DFT results

| formula | space group | functional | remark | ω_max(Γ) [cm⁻¹] |
|---|---|---|---|---|
| In2Ga3As4Sb | R3m | GFN1-xTB (tight binding) | without LO-TO splitting | 256 |